DFT results

| Crystal | System | Method | Angle between the B–C and B–N bonds [°] | θ(Cl–B–Cl) [°] | Cl-B-N bond angle (min.) [°] | Maximum Cl–B–N valence angle [°] |
|---|---|---|---|---|---|---|
| gaseous BCl2(dmp)⁺ | doublet, cation of: dichloro(3-dimethylaminopropyl)borane | ωB97X-D3(BJ) | 93 | 119 | 115 | 118 |